DFT results

Compound  System  Theory  Remark  Result
dissociation of adsorbed RuCl2(CO)3 into adsorbed RuCl(CO)3 and Cl on Al-precovered Ru(0001) (13.8 Al atoms per nm²)  surface cell area 1.02 nm²  harmonic transition-state theory on rev-vdW-DF2  this method missed its lab check on clean surfaces' barriers; may be too fast, as any rise to the separated fragments isn't counted  log10 of the reaction probability per incident gas molecule at 300 °C 0.0
HCHO* decomposition to CH2* + O* over Mo(110) in the presence of coadsorbed ethylcyclopentadienyl (EtCp) at 2.3 nm⁻²  surface cell area 1.75 nm²  harmonic transition-state theory on rev-vdW-DF2  this method missed its lab check on clean surfaces' barriers; any barrier to entering the layer is left out  log10 of the reactive sticking coefficient at 300 °C, neglecting site blocking by the layer 0.0
reaction Ir(C2H4)2(Cp)* → Ir(C2H4)2* + (Cp)* on Ir(111) precovered with 5.0 O per nm²  surface cell area 1.61 nm²  harmonic transition-state theory on RPBE//rev-vdW-DF2  any barrier to entering the layer is left out; the saddle is mainly another motion than the bond's breaking; may be too fast, as any rise to the separated fragments isn't counted  log10 of the reactive sticking coefficient at 300 °C, neglecting site blocking by the layer -23.5
the reaction (CH3)3CNH2* → CH3C(CH2)(CH3)NH2* + H* on Rh(111) precovered with 3.0 PF3 per nm²  1.01 nm² cell  harmonic transition-state theory on rev-vdW-DF2  this method missed its lab check on clean surfaces' barriers; any barrier to entering the layer is left out; may be too fast, as any rise to the separated fragments isn't counted  log10 of the reactive sticking coefficient at 300 °C, neglecting site blocking by the layer 0.0